Simulation summary

crystal & system & theory & energy of substitution [eV] \\
\hline
A15 Cr$_{3}$Ge & Al$_{\mathrm{Cr}}$ defect, 1 in every 24 substituted & r²SCAN & 0.47 \\